Simulation summary

When Sn substituting for Ge (8-fold site) in HfGe2 (C2/c) (1 in 20) is calculated with HSE06, the energy of substitution is 0.55 eV. When Cl on the S site (Cl$_{S}$) in ordered Cs$_2$S$_{0.5}$Se$_{0.5}$ (R-3m) (1 out of 4) is calculated with HSE06 (remark: doubtful: it includes the strain energy of another functional's geometry), the energy of substitution is 0.01 eV. When As substituting for Se (site 6 of 6) in TiMo2Se6 (P3m1) (1 in 24) is calculated with mBEEF (remark: doubtful: it includes the strain energy of another functional's geometry), the energy of substitution is 1.47 eV. When Mo on the Ir site (Mo$_{Ir}$) in NbIr$_3$ (Pm-3m) (1 out of 24) is calculated with OFR2 (remark: doubtful: it includes the strain energy of another functional's geometry), the energy of substitution is 0.99 eV. We ran PBEsol+D3(BJ) on Cd on the Au site (Cd$_{Au}$) in Ba$_2$AuZn$_3$ (Fmmm) (1 out of 4) (remark: doubtful: it includes the strain energy of another functional's geometry) and found that its energy of substitution is 0.86 eV. When vanadium on the Hg site (site 5 of 7) in Hg$_7$Se$_2$Te$_5$ (P1) (1 out of 14) is calculated with BEEF-vdW (remark: doubtful: it includes the strain energy of another functional's geometry), the energy of substitution is -0.09 eV. We ran r2SCAN on Pd on the Pt site (Pd$_{Pt}$) (site 2 of 2) in La$_3$IrPt$_2$ (C2/m) (1 out of 12) and found that its energy of substitution is 0.81 eV. We ran r2SCAN on Pd on the Si site (Pd$_{Si}$) in BaSi$_2$ (P6/mmm) (1 out of 24) (remark: doubtful) and found that its energy of substitution is -2.09 eV. When Zr substituting for Nb in SrNbIr (P4/nmm) (1 in 8) is calculated with vdW-DF-cx (remark: doubtful: it includes the strain energy of another functional's geometry), the energy of substitution is -0.74 eV. When a substitutional Se impurity at the At site (SeAt) in cubic At6Fr2LiY (Fm-3m, no. 225) (1/24 substitution) is calculated with PET-MAD-S 1.6 (machine-learned potential), the energy of substitution is 0.91 eV. We ran HSE06 on N on the C site (N$_{C}$) (site 1 of 3) in GeSi$_{12}$C$_3$ (Cm) (1 out of 6) (remark: doubtful: it includes the strain energy of another functional's geometry) and found that its energy of substitution is -0.94 eV. When Ti substituting for Sc in ScPt2Si2 (P4/nmm) (1 in 8) is calculated with PET-OMat-S (machine-learned potential), the energy of substitution is 1.30 eV. We ran HSE06 on F on the O site (F$_{O}$) in rutile VO$_2$ (1 out of 16) (remark: doubtful: it includes the strain energy of another functional's geometry) and found that its energy of substitution is -2.08 eV. We ran r2SCAN on Mn on the Pd site (Mn$_{Pd}$) in PdTe$_5$ (P2/m) (1 out of 4) and found that its energy of substitution is 0.02 eV. When Re on the Si site (Re$_{Si}$) in orthorhombic SiSe$_2$ (Ibam) (1 out of 16) is calculated with HSE06+D3(BJ) (remark: doubtful: it includes the strain energy of another functional's geometry), the energy of substitution is 3.05 eV. When Lu on the Sc site (Lu$_{Sc}$) in BaSc$_2$O$_4$ (I4$_1$/amd) (1 out of 8) is calculated with OFR2 (remark: doubtful: it includes the strain energy of another functional's geometry), the energy of substitution is -0.05 eV. When Pb on the In site (Pb$_{In}$) (site 1 of 3) in Cu$_4$In$_3$AlSe$_8$ (P1) (1 out of 6) is calculated with MACE-MPA-0+D3(BJ) (machine-learned potential), the energy of substitution is 0.92 eV. When Br on the I site (Br$_{I}$) in AlICl$_6$ (P2$_1$) (1 out of 6) is calculated with HSE06+D3(BJ) (remark: doubtful: it includes the strain energy of another functional's geometry), the energy of substitution is 1.35 eV. We ran PET-MAD-S 1.6 (machine-learned potential) on Mg on the W site (Mg$_{W}$) in delta-WN (1 out of 18) and found that its energy of substitution is -2.89 eV. We ran r2SCAN+D3(BJ) on Se on the I site (Se$_{I}$) (2-fold site) in PoI$_4$ (P-1) (1 out of 24) and found that its energy of substitution is 1.62 eV. When Ag on the Mn site (Ag$_{Mn}$) in Mn$_3$Al$_9$Si (P6$_3$/mmc) (1 out of 6) is calculated with PBEsol (remark: doubtful), the energy of substitution is 1.74 eV. When Ge on the In site (Ge$_{In}$) in ordered AuIn$_{0.5}$Al$_{1.5}$ (P-4m2) (1 out of 4) is calculated with r2SCAN+D3(BJ) (remark: doubtful: it includes the strain energy of another functional's geometry), the energy of substitution is 0.50 eV. We ran LDA on Rh on the Ta site (Rh$_{Ta}$) in 2H-TaS$_2$ (1 out of 8) (remark: doubtful: it includes the strain energy of another functional's geometry) and found that its energy of substitution is 1.60 eV. When In on the Sn site (In$_{Sn}$) in SnGe$_{11}$ (Cm) (1 out of 4) is calculated with PET-OMat-S (machine-learned potential), the energy of substitution is 0.36 eV.